## Pb2CdSnTe4 (P4mm), Cl at the Te position (next to 1 Cd, 1 Pb and 4 Sn), 1 in 16
HSE06 results
electronic density of states near the Fermi level (within about 0.4 eV): 0.116 states/eV per atom

## MgLa2Zn (Fm-3m), (110)-oriented surface, 5.4 Å film
PBEsol results
specific surface energy: 0.89 J/m^2